{"formula": "Ni2RuCa2", "sg": "Immm, No. 71", "xc": "r2SCAN", "crystallographic density Dx [g/cm^3]": 5.351, "average nearest-neighbour interatomic distance [angstrom]": 2.641, "unit-cell edge length a [angstrom]": 4.199, "b-axis lattice constant [angstrom]": 4.901, "cell parameter along the c axis [angstrom]": 9.005, "mean Ru-site bond distance (CN = 4) [angstrom]": 2.419}
{"formula": "Mo2Si2C", "sg": "P63/mmc, No. 194", "xc": "MN12-SX", "N(E) within ~0.2 eV of EF [states/eV per atom]": 0.360}